{"formula": "VReSe2S2", "case": "sheet, uniaxially strained in-plane by -0.5%, normal to a shortest lattice vector", "xc": "r2SCAN meta-GGA", "calculated band gap Eg [eV]": 1.15}
{"formula": "Hg2PI", "sg": "R3m, No. 160", "case": "[11-20] axis strained uniaxially by -2.4%", "xc": "PBE+D3(BJ)", "lattice parameter along the a axis [Å]": 4.397, "c [Å]": 23.05, "mass per unit volume [g/cm³]": 7.364, "average nearest-neighbor distance [Å]": 2.606, "minimum first-shell coordination distance d_min of Hg [Å]": 2.443, "longest center-to-vertex distance in the Hg coordination polyhedron [Å]": 2.526}